Formula & Symmetry & System & Method & Result \\
\hline
MnIrCoPb & F-43m & on the lattice of MnIrCoGe & PBEsol+DMFT & largest lasting moment of a d shell in the paramagnet 3.525 μB; largest instantaneous moment of a d shell 3.681 μB \\
NiCuAl & Imma & - & PBEsol+DMFT & largest lasting moment of a d shell in the paramagnet 0.080 μB; largest instantaneous moment of a d shell 0.991 μB; mass enhancement of the quasiparticles 1.336 \\
CoNi$_2$Cd & P4/mmm & - & PBEsol+DMFT & largest lasting moment of a d shell in the paramagnet 1.367 μB; largest instantaneous moment of a d shell 1.768 μB; mass enhancement of the quasiparticles 3.630 \\
BFN & P4/mmm & P4/mmm order with 33% unlike pairs & PBEsol+DMFT & largest lasting moment of a d shell in the paramagnet 4.577 μB; largest instantaneous moment of a d shell 4.623 μB \\
CaMgPd$_2$Si$_2$ & P-3m1 & - & PBEsol+DMFT & largest lasting moment of a d shell in the paramagnet 0.016 μB; largest instantaneous moment of a d shell 0.673 μB; mass enhancement of the quasiparticles 1.005 \\
Ba$_4$CuAgAu$_2$O$_8$ & I4/mmm & at 2.5 GPa & PBEsol+DMFT & largest lasting moment of a d shell in the paramagnet 0.054 μB; largest instantaneous moment of a d shell 0.790 μB; mass enhancement of the quasiparticles 1.012 \\
TaVSe5 & P-1 & - & PBEsol+DMFT & largest lasting moment of a d shell in the paramagnet 0.884 μB; largest instantaneous moment of a d shell 2.043 μB; mass enhancement of the quasiparticles 1.659 \\
YNiMn & Pmma & - & PBEsol+DMFT & largest lasting moment of a d shell in the paramagnet 0.977 μB; largest instantaneous moment of a d shell 2.235 μB; mass enhancement of the quasiparticles 1.841 \\
Ni2CuAl5 & P2 & on the lattice of Ni2AgAl5 & PBEsol+DMFT & largest lasting moment of a d shell in the paramagnet 0.025 μB; largest instantaneous moment of a d shell 0.967 μB; mass enhancement of the quasiparticles 1.110 \\
RuPtAl2 & Pmmm & P4/mmm order with 33% unlike pairs & PBEsol+DMFT & largest lasting moment of a d shell in the paramagnet 0.058 μB; largest instantaneous moment of a d shell 1.345 μB; mass enhancement of the quasiparticles 1.034 \\
Fe4RhGa5 & P4/mmm & - & PBEsol+DMFT & largest lasting moment of a d shell in the paramagnet 0.769 μB; largest instantaneous moment of a d shell 1.836 μB; mass enhancement of the quasiparticles 1.800 \\
nickel diselenide & C2/m & +3.6% biaxial strain in the (001) plane, other dimensions held & PBEsol+DMFT & largest lasting moment of a d shell in the paramagnet 0.231 μB; largest instantaneous moment of a d shell 1.100 μB; mass enhancement of the quasiparticles 1.332 \\
CuMn2InS4 & I-42m & on the lattice of CuMn2InSe4 & PBEsol+DMFT & largest lasting moment of a d shell in the paramagnet 4.837 μB; largest instantaneous moment of a d shell 4.854 μB \\
Zn3Mn3Se2Te4 & P3m1 & - & PBEsol+DMFT & largest lasting moment of a d shell in the paramagnet 4.759 μB; largest instantaneous moment of a d shell 4.784 μB \\
Mg2FeIr4Ge3 & P-4m2 & - & PBEsol+DMFT & largest lasting moment of a d shell in the paramagnet 2.330 μB; largest instantaneous moment of a d shell 2.608 μB \\
FeSi-type chromium monogermanide & - & +1.5% uniaxial strain along [111], other dimensions held & PBEsol+DMFT & largest lasting moment of a d shell in the paramagnet 1.005 μB; largest instantaneous moment of a d shell 2.244 μB; mass enhancement of the quasiparticles 2.065 \\
Ni$_3$GeSe$_4$ & Amm2 & - & PBEsol+DMFT & largest lasting moment of a d shell in the paramagnet 0.325 μB; largest instantaneous moment of a d shell 1.070 μB; mass enhancement of the quasiparticles 1.911 \\
CaMg$_2$Ru & Cmcm & - & PBEsol+DMFT & largest lasting moment of a d shell in the paramagnet 0.097 μB; largest instantaneous moment of a d shell 1.217 μB; mass enhancement of the quasiparticles 1.152 \\
L10 NbIr & - & -0.8% biaxial strain in the (100) plane & PBEsol+DMFT & largest lasting moment of a d shell in the paramagnet 0.092 μB; largest instantaneous moment of a d shell 1.714 μB; mass enhancement of the quasiparticles 1.076 \\
RuMn$_2$Al$_3$ & P4/mmm & - & PBEsol+DMFT & largest lasting moment of a d shell in the paramagnet 2.247 μB; largest instantaneous moment of a d shell 2.744 μB \\
Y$_2$Pd$_2$O$_5$ & P4$_2$/m & - & PBEsol+DMFT & largest lasting moment of a d shell in the paramagnet 0.000 μB; largest instantaneous moment of a d shell 0.868 μB \\
MnTiSb$_2$ & P-3m1 & on the lattice of MnHfSb2 & PBEsol+DMFT & largest lasting moment of a d shell in the paramagnet 3.731 μB; largest instantaneous moment of a d shell 3.846 μB \\
CoNi$_2$Zn & P4/mmm & - & PBEsol+DMFT & largest lasting moment of a d shell in the paramagnet 1.126 μB; largest instantaneous moment of a d shell 1.693 μB; mass enhancement of the quasiparticles 2.506 \\
Fe$_2$Ga & P-3m1 & - & PBEsol+DMFT & largest lasting moment of a d shell in the paramagnet 1.883 μB; largest instantaneous moment of a d shell 2.363 μB \\